Relaxed structures from a DFT study of an uncharged 180° domain wall in an SnS-type monolayer of SiS

They can include metastable forms, forms that only their symmetry keeps from distorting, and reference structures, such as a clean host or a free molecule. Many lattices were held, and may come from another functional.

A free-standing sheet (12 S and 12 Si atoms), relaxed in r2SCAN+rVV10:
24
Lattice="4.7267 0 0 0 19.9498 0 0 0 17" pbc="T T F"
S 0.215 0 7.269
Si 3.328 1.791 7.306
Si 3.328 8.184 7.306
S 0.215 9.975 7.269
Si 1.828 11.766 7.306
Si 1.828 18.159 7.306
Si 3.444 4.987 7.368
Si 1.712 14.962 7.368
S 0.24 3.353 7.65
S 0.24 6.621 7.65
S 0.19 13.328 7.65
S 0.19 16.596 7.65
Si 0.215 0 9.448
S 2.543 1.595 9.436
S 2.543 8.38 9.436
Si 0.215 9.975 9.448
S 2.613 11.57 9.436
S 2.613 18.355 9.436
S 2.62 4.987 9.53
S 2.537 14.962 9.53
Si 1.134 3.293 9.8
Si 1.134 6.682 9.8
Si 4.023 13.268 9.8
Si 4.023 16.657 9.8

A free-standing sheet (12 S and 12 Si atoms), relaxed in r2SCAN+rVV10:
24
Lattice="4.7267 0 0 0 19.9498 0 0 0 17" pbc="T T F"
Si 3 1.662 7.245
Si 3 4.987 7.245
Si 3 8.312 7.245
Si 3 11.637 7.245
Si 3 14.962 7.245
Si 3 18.287 7.245
S 4.52 0 7.581
S 4.52 3.325 7.581
S 4.52 6.65 7.581
S 4.52 9.975 7.581
S 4.52 13.3 7.581
S 4.52 16.625 7.581
S 2.156 1.662 9.419
S 2.156 4.987 9.419
S 2.156 8.312 9.419
S 2.156 11.637 9.419
S 2.156 14.962 9.419
S 2.156 18.287 9.419
Si 0.637 0 9.755
Si 0.637 3.325 9.755
Si 0.637 6.65 9.755
Si 0.637 9.975 9.755
Si 0.637 13.3 9.755
Si 0.637 16.625 9.755

A free-standing sheet (12 S and 12 Si atoms), relaxed in r2SCAN+rVV10:
24
Lattice="4.7267 0 0 0 19.9498 0 0 0 17" pbc="T T F"
Si 3.713 1.731 6.96
Si 1.444 11.706 6.96
Si 3.688 5.022 7.223
Si 1.469 14.997 7.223
Si 3.635 8.357 7.341
Si 1.522 18.332 7.341
S 0.526 3.382 7.472
S 4.631 13.357 7.472
S 0.449 6.679 7.605
S 4.708 16.654 7.605
S 0.389 9.941 7.968
S 0.04 19.916 7.968
S 2.753 1.697 9.032
S 2.404 11.671 9.032
S 2.812 4.959 9.395
S 2.344 14.934 9.395
S 2.889 8.255 9.528
S 2.267 18.23 9.528
Si 1.271 3.28 9.659
Si 3.885 13.255 9.659
Si 1.324 6.615 9.777
Si 3.832 16.59 9.777
Si 1.349 9.907 10.04
Si 3.807 19.882 10.04

A free-standing sheet (20 S and 20 Si atoms), relaxed in r2SCAN+rVV10:
40
Lattice="4.7267 0 0 0 33.2497 0 0 0 17" pbc="T T F"
S 0.215 0 7.246
S 0.215 16.625 7.246
Si 3.341 1.812 7.284
Si 3.469 5.023 7.308
Si 3.467 8.312 7.285
Si 3.469 11.602 7.308
Si 3.341 14.813 7.284
Si 1.815 18.437 7.284
Si 1.688 21.648 7.308
Si 1.689 24.937 7.285
Si 1.688 28.227 7.308
Si 1.815 31.438 7.284
S 0.256 3.378 7.631
S 0.268 6.668 7.609
S 0.268 9.957 7.609
S 0.256 13.247 7.631
S 0.174 20.003 7.631
S 0.162 23.293 7.609
S 0.162 26.582 7.609
S 0.174 29.872 7.631
Si 0.215 0 9.422
S 2.561 1.612 9.413
S 2.561 15.013 9.413
Si 0.215 16.625 9.422
S 2.596 18.237 9.413
S 2.596 31.637 9.413
S 2.636 5.026 9.477
S 2.625 8.312 9.463
S 2.636 11.599 9.477
S 2.52 21.651 9.477
S 2.532 24.937 9.463
S 2.52 28.223 9.477
Si 1.16 3.324 9.775
Si 1.1 6.666 9.794
Si 1.1 9.959 9.794
Si 1.16 13.3 9.775
Si 3.996 19.949 9.775
Si 4.056 23.291 9.794
Si 4.056 26.584 9.794
Si 3.996 29.925 9.775

A free-standing sheet (20 S and 20 Si atoms), relaxed in r2SCAN+rVV10:
40
Lattice="4.7267 0 0 0 33.2497 0 0 0 17" pbc="T T F"
Si 3 1.662 7.245
Si 3 4.987 7.245
Si 3 8.312 7.245
Si 3 11.637 7.245
Si 3 14.962 7.245
Si 3 18.287 7.245
Si 3 21.612 7.245
Si 3 24.937 7.245
Si 3 28.262 7.245
Si 3 31.587 7.245
S 4.52 0 7.581
S 4.52 3.325 7.581
S 4.52 6.65 7.581
S 4.52 9.975 7.581
S 4.52 13.3 7.581
S 4.52 16.625 7.581
S 4.52 19.95 7.581
S 4.52 23.275 7.581
S 4.52 26.6 7.581
S 4.52 29.925 7.581
S 2.156 1.662 9.419
S 2.156 4.987 9.419
S 2.156 8.312 9.419
S 2.156 11.637 9.419
S 2.156 14.962 9.419
S 2.156 18.287 9.419
S 2.156 21.612 9.419
S 2.156 24.937 9.419
S 2.156 28.262 9.419
S 2.156 31.587 9.419
Si 0.637 0 9.755
Si 0.637 3.325 9.755
Si 0.637 6.65 9.755
Si 0.637 9.975 9.755
Si 0.637 13.3 9.755
Si 0.637 16.625 9.755
Si 0.637 19.95 9.755
Si 0.637 23.275 9.755
Si 0.637 26.6 9.755
Si 0.637 29.925 9.755

A free-standing sheet (20 S and 20 Si atoms), relaxed in r2SCAN+rVV10:
40
Lattice="4.7267 0 0 0 33.2497 0 0 0 17" pbc="T T F"
Si 3.715 1.72 6.955
Si 1.442 18.345 6.955
Si 3.685 5.018 7.169
Si 3.663 8.339 7.231
Si 1.471 21.643 7.169
Si 1.493 24.964 7.231
Si 3.674 11.651 7.295
Si 1.482 28.275 7.295
S 0.526 3.381 7.449
Si 3.644 14.981 7.364
S 4.63 20.006 7.449
Si 1.512 31.606 7.364
S 0.46 6.679 7.533
S 4.697 23.304 7.533
S 0.463 9.986 7.592
S 4.694 26.611 7.592
S 0.457 13.302 7.656
S 4.7 29.927 7.656
S 0.391 16.581 7.973
S 0.039 33.206 7.973
S 2.754 1.706 9.027
S 2.402 18.331 9.027
S 2.82 4.985 9.344
S 2.337 21.61 9.344
S 2.826 8.301 9.408
S 2.33 24.926 9.408
S 2.823 11.608 9.467
S 2.333 28.233 9.467
Si 1.281 3.306 9.636
S 2.89 14.906 9.551
Si 3.876 19.931 9.636
S 2.267 31.531 9.551
Si 1.311 6.637 9.705
Si 3.846 23.262 9.705
Si 1.3 9.949 9.769
Si 1.322 13.269 9.831
Si 3.856 26.573 9.769
Si 3.835 29.894 9.831
Si 1.352 16.567 10.045
Si 3.805 33.192 10.045

A free-standing sheet (12 S and 12 Si atoms), relaxed in PBEsol:
24
Lattice="4.5546 0 0 0 19.8797 0 0 0 17" pbc="T T F"
S 0.207 0 7.238
S 0.207 9.94 7.238
Si 3.13 1.765 7.338
Si 3.13 8.175 7.338
Si 1.839 11.705 7.338
Si 1.839 18.115 7.338
Si 3.248 4.97 7.386
Si 1.721 14.91 7.386
S 0.258 3.334 7.583
S 0.258 6.606 7.583
S 0.156 13.274 7.583
S 0.156 16.546 7.583
Si 0.207 0 9.445
Si 0.207 9.94 9.445
S 2.465 1.578 9.499
S 2.465 8.362 9.499
S 2.504 11.517 9.499
S 2.504 18.302 9.499
S 2.548 4.97 9.576
S 2.421 14.91 9.576
Si 1.007 3.288 9.759
Si 1.007 6.652 9.759
Si 3.961 13.227 9.759
Si 3.961 16.592 9.759

A free-standing sheet (12 S and 12 Si atoms), relaxed in PBEsol:
24
Lattice="4.5546 0 0 0 19.8797 0 0 0 17" pbc="T T F"
Si 2.843 1.657 7.273
Si 2.843 4.97 7.273
Si 2.843 8.283 7.273
Si 2.843 11.596 7.273
Si 2.843 14.91 7.273
Si 2.843 18.223 7.273
S 4.403 0 7.526
S 4.403 3.313 7.526
S 4.403 6.627 7.526
S 4.403 9.94 7.526
S 4.403 13.253 7.526
S 4.403 16.566 7.526
S 2.126 1.657 9.474
S 2.126 4.97 9.474
S 2.126 8.283 9.474
S 2.126 11.596 9.474
S 2.126 14.91 9.474
S 2.126 18.223 9.474
Si 0.565 0 9.727
Si 0.565 3.313 9.727
Si 0.565 6.627 9.727
Si 0.565 9.94 9.727
Si 0.565 13.253 9.727
Si 0.565 16.566 9.727

A free-standing sheet (12 S and 12 Si atoms), relaxed in PBEsol:
24
Lattice="4.5546 0 0 0 19.8797 0 0 0 17" pbc="T T F"
Si 3.596 8.177 7.193
Si 1.373 18.117 7.193
Si 3.675 4.931 7.329
S 0.762 9.796 7.252
Si 1.294 14.87 7.329
S 4.206 19.736 7.252
Si 3.434 2.023 7.534
S 0.685 6.583 7.487
Si 1.535 11.963 7.534
S 4.284 16.522 7.487
S 0.75 3.318 7.591
S 4.219 13.258 7.591
S 3.027 8.278 9.409
S 1.941 18.218 9.409
S 2.962 5.014 9.513
Si 1.157 9.573 9.466
S 2.007 14.954 9.513
Si 3.812 19.513 9.466
S 3.04 1.801 9.748
Si 1.397 6.666 9.671
S 1.929 11.74 9.748
Si 3.571 16.606 9.671
Si 1.318 3.419 9.807
Si 3.65 13.359 9.807

A free-standing sheet (20 S and 20 Si atoms), relaxed in PBEsol:
40
Lattice="4.5546 0 0 0 33.1328 0 0 0 17" pbc="T T F"
S 0.207 0 7.214
S 0.207 16.566 7.214
Si 3.141 1.781 7.316
Si 3.27 5.001 7.333
Si 3.273 8.283 7.312
Si 3.27 11.565 7.333
Si 3.141 14.785 7.316
Si 1.828 18.348 7.316
Si 1.699 21.568 7.333
Si 1.696 24.85 7.312
Si 1.699 28.131 7.333
Si 1.828 31.351 7.316
S 0.27 3.355 7.565
S 0.284 6.641 7.554
S 0.284 9.925 7.554
S 0.27 13.211 7.565
S 0.144 19.921 7.565
S 0.13 23.208 7.554
S 0.13 26.491 7.554
S 0.144 29.778 7.565
Si 0.207 0 9.418
Si 0.207 16.566 9.418
S 2.475 1.592 9.477
S 2.564 5.001 9.528
S 2.558 8.283 9.515
S 2.564 11.565 9.528
S 2.475 14.974 9.477
S 2.493 18.158 9.477
S 2.405 21.567 9.528
S 2.411 24.85 9.515
S 2.405 28.132 9.528
S 2.493 31.541 9.477
Si 1.029 3.317 9.736
Si 1.029 13.249 9.736
Si 3.94 19.883 9.736
Si 3.94 29.816 9.736
Si 0.991 6.642 9.762
Si 0.991 9.924 9.762
Si 3.978 23.208 9.762
Si 3.978 26.491 9.762

A free-standing sheet (20 S and 20 Si atoms), relaxed in PBEsol:
40
Lattice="4.5546 0 0 0 33.1328 0 0 0 17" pbc="T T F"
Si 2.843 1.657 7.273
Si 2.843 4.97 7.273
Si 2.843 8.283 7.273
Si 2.843 11.596 7.273
Si 2.843 14.91 7.273
Si 2.843 18.223 7.273
Si 2.843 21.536 7.273
Si 2.843 24.85 7.273
Si 2.843 28.163 7.273
Si 2.843 31.476 7.273
S 4.403 0 7.526
S 4.403 3.313 7.526
S 4.403 6.627 7.526
S 4.403 9.94 7.526
S 4.403 13.253 7.526
S 4.403 16.566 7.526
S 4.403 19.88 7.526
S 4.403 23.193 7.526
S 4.403 26.506 7.526
S 4.403 29.82 7.526
S 2.126 1.657 9.474
S 2.126 4.97 9.474
S 2.126 8.283 9.474
S 2.126 11.596 9.474
S 2.126 14.91 9.474
S 2.126 18.223 9.474
S 2.126 21.536 9.474
S 2.126 24.85 9.474
S 2.126 28.163 9.474
S 2.126 31.476 9.474
Si 0.565 0 9.727
Si 0.565 3.313 9.727
Si 0.565 6.627 9.727
Si 0.565 9.94 9.727
Si 0.565 13.253 9.727
Si 0.565 16.566 9.727
Si 0.565 19.88 9.727
Si 0.565 23.193 9.727
Si 0.565 26.506 9.727
Si 0.565 29.82 9.727

A free-standing sheet (20 S and 20 Si atoms), relaxed in PBEsol:
40
Lattice="4.5546 0 0 0 33.1328 0 0 0 17" pbc="T T F"
Si 3.672 11.541 7.229
Si 3.603 14.801 7.157
S 0.759 16.432 7.247
Si 1.297 28.108 7.229
Si 1.366 31.367 7.157
S 4.209 32.999 7.247
Si 3.674 8.268 7.295
Si 1.295 24.835 7.295
Si 3.68 4.984 7.38
S 0.68 13.189 7.435
Si 1.289 21.55 7.38
S 4.289 29.755 7.435
Si 3.434 2.04 7.544
S 0.69 9.91 7.501
Si 1.535 18.606 7.544
S 4.279 26.476 7.501
S 0.742 3.356 7.628
S 0.692 6.636 7.568
S 4.227 19.922 7.628
S 4.277 23.203 7.568
S 2.969 11.587 9.432
S 3.019 14.867 9.372
S 2 28.153 9.432
S 1.95 31.434 9.372
S 2.967 8.313 9.499
Si 1.156 16.183 9.456
S 2.001 24.88 9.499
Si 3.812 32.75 9.456
S 2.957 5.034 9.565
Si 1.403 13.239 9.62
S 2.011 21.601 9.565
Si 3.566 29.806 9.62
Si 1.397 9.955 9.705
Si 3.572 26.521 9.705
S 3.037 1.791 9.753
Si 1.325 3.422 9.843
Si 1.394 6.682 9.771
S 1.932 18.357 9.753
Si 3.643 19.988 9.843
Si 3.574 23.248 9.771

A free-standing sheet (12 S and 12 Si atoms), relaxed in LDA:
24
Lattice="4.4613 0 0 0 19.8072 0 0 0 17" pbc="T T F"
S 0.203 0 7.28
Si 3.031 1.747 7.336
Si 3.031 8.157 7.336
S 0.203 9.904 7.28
Si 1.836 11.65 7.336
Si 1.836 18.061 7.336
Si 3.16 4.952 7.371
Si 1.707 14.855 7.371
S 0.248 3.316 7.567
S 0.248 6.587 7.567
S 0.157 13.22 7.567
S 0.157 16.491 7.567
Si 0.203 0 9.484
S 2.415 1.578 9.504
S 2.415 8.325 9.504
Si 0.203 9.904 9.484
S 2.452 11.482 9.504
S 2.452 18.229 9.504
S 2.495 4.952 9.561
S 2.372 14.855 9.561
Si 0.955 3.283 9.746
Si 0.955 6.62 9.746
Si 3.911 13.187 9.746
Si 3.911 16.524 9.746

A free-standing sheet (12 S and 12 Si atoms), relaxed in LDA:
24
Lattice="4.4613 0 0 0 19.8072 0 0 0 17" pbc="T T F"
Si 2.772 1.651 7.277
Si 2.772 4.952 7.277
Si 2.772 8.253 7.277
Si 2.772 11.554 7.277
Si 2.772 14.855 7.277
Si 2.772 18.157 7.277
S 4.325 0 7.524
S 4.325 3.301 7.524
S 4.325 6.602 7.524
S 4.325 9.904 7.524
S 4.325 13.205 7.524
S 4.325 16.506 7.524
S 2.095 1.651 9.476
S 2.095 4.952 9.476
S 2.095 8.253 9.476
S 2.095 11.554 9.476
S 2.095 14.855 9.476
S 2.095 18.157 9.476
Si 0.542 0 9.723
Si 0.542 3.301 9.723
Si 0.542 6.602 9.723
Si 0.542 9.904 9.723
Si 0.542 13.205 9.723
Si 0.542 16.506 9.723

A free-standing sheet (12 S and 12 Si atoms), relaxed in LDA:
24
Lattice="4.4613 0 0 0 19.8072 0 0 0 17" pbc="T T F"
Si 3.412 4.947 7.313
Si 3.322 8.191 7.255
S 0.589 9.779 7.34
Si 1.455 14.851 7.313
Si 1.545 18.095 7.255
S 4.278 19.683 7.34
Si 3.221 1.932 7.454
S 0.556 3.328 7.524
S 0.496 6.586 7.503
Si 1.646 11.836 7.454
S 4.311 13.232 7.524
S 4.371 16.49 7.503
S 2.727 4.968 9.497
S 2.787 8.226 9.476
Si 0.99 9.622 9.546
S 2.14 14.871 9.497
S 2.08 18.13 9.476
Si 3.877 19.526 9.546
S 2.82 1.775 9.66
Si 1.091 3.363 9.745
Si 1.181 6.607 9.687
S 2.047 11.679 9.66
Si 3.776 13.267 9.745
Si 3.685 16.511 9.687

A free-standing sheet (20 S and 20 Si atoms), relaxed in LDA:
40
Lattice="4.4613 0 0 0 33.0121 0 0 0 17" pbc="T T F"
S 0.203 0 7.261
Si 3.04 1.761 7.319
Si 3.178 4.984 7.326
Si 3.181 8.253 7.309
Si 3.178 11.522 7.326
Si 3.04 14.745 7.319
S 0.203 16.506 7.261
Si 1.827 18.267 7.319
Si 1.689 21.49 7.326
Si 1.686 24.759 7.309
Si 1.689 28.028 7.326
Si 1.827 31.251 7.319
S 0.278 6.617 7.544
S 0.278 9.889 7.544
S 0.127 23.123 7.544
S 0.127 26.395 7.544
S 0.257 3.337 7.553
S 0.257 13.169 7.553
S 0.148 19.843 7.553
S 0.148 29.675 7.553
Si 0.203 0 9.463
S 2.423 1.592 9.486
S 2.509 4.982 9.521
S 2.505 8.253 9.511
S 2.509 11.524 9.521
S 2.423 14.914 9.486
Si 0.203 16.506 9.463
S 2.443 18.098 9.486
S 2.358 21.488 9.521
S 2.362 24.759 9.511
S 2.358 28.03 9.521
S 2.443 31.42 9.486
Si 0.973 3.311 9.728
Si 0.973 13.195 9.728
Si 3.894 19.817 9.728
Si 3.894 29.701 9.728
Si 0.946 6.618 9.751
Si 0.946 9.888 9.751
Si 3.921 23.124 9.751
Si 3.921 26.394 9.751

A free-standing sheet (20 S and 20 Si atoms), relaxed in LDA:
40
Lattice="4.4613 0 0 0 33.0121 0 0 0 17" pbc="T T F"
Si 2.772 1.651 7.277
Si 2.772 4.952 7.277
Si 2.772 8.253 7.277
Si 2.772 11.554 7.277
Si 2.772 14.855 7.277
Si 2.772 18.157 7.277
Si 2.772 21.458 7.277
Si 2.772 24.759 7.277
Si 2.772 28.06 7.277
Si 2.772 31.361 7.277
S 4.325 0 7.524
S 4.325 3.301 7.524
S 4.325 6.602 7.524
S 4.325 9.904 7.524
S 4.325 13.205 7.524
S 4.325 16.506 7.524
S 4.325 19.807 7.524
S 4.325 23.108 7.524
S 4.325 26.41 7.524
S 4.325 29.711 7.524
S 2.095 1.651 9.476
S 2.095 4.952 9.476
S 2.095 8.253 9.476
S 2.095 11.554 9.476
S 2.095 14.855 9.476
S 2.095 18.157 9.476
S 2.095 21.458 9.476
S 2.095 24.759 9.476
S 2.095 28.06 9.476
S 2.095 31.361 9.476
Si 0.542 0 9.723
Si 0.542 3.301 9.723
Si 0.542 6.602 9.723
Si 0.542 9.904 9.723
Si 0.542 13.205 9.723
Si 0.542 16.506 9.723
Si 0.542 19.807 9.723
Si 0.542 23.108 9.723
Si 0.542 26.41 9.723
Si 0.542 29.711 9.723

A free-standing sheet (20 S and 20 Si atoms), relaxed in LDA:
40
Lattice="4.4613 0 0 0 33.0121 0 0 0 17" pbc="T T F"
Si 3.342 14.769 7.245
Si 1.525 31.275 7.245
Si 3.433 4.99 7.319
Si 3.424 8.26 7.283
Si 3.42 11.516 7.273
S 0.598 16.375 7.339
Si 1.434 21.496 7.319
Si 1.443 24.766 7.283
Si 1.447 28.022 7.273
S 4.269 32.881 7.339
Si 3.231 1.944 7.456
S 0.563 3.355 7.537
S 0.527 6.63 7.522
S 0.524 9.889 7.512
S 0.508 13.154 7.5
Si 1.636 18.45 7.456
S 4.303 19.861 7.537
S 4.34 23.136 7.522
S 4.343 26.395 7.512
S 4.359 29.66 7.5
S 2.738 5.003 9.5
S 2.755 8.267 9.488
S 2.758 11.527 9.478
S 2.794 14.801 9.463
Si 1 16.213 9.544
S 2.129 21.509 9.5
S 2.112 24.773 9.488
S 2.109 28.033 9.478
S 2.073 31.307 9.463
Si 3.867 32.719 9.544
S 2.829 1.781 9.661
Si 1.189 6.64 9.727
Si 1.193 9.897 9.717
Si 1.202 13.166 9.681
S 2.038 18.288 9.661
Si 3.678 23.146 9.727
Si 3.674 26.403 9.717
Si 3.665 29.672 9.681
Si 1.112 3.387 9.755
Si 3.755 19.893 9.755
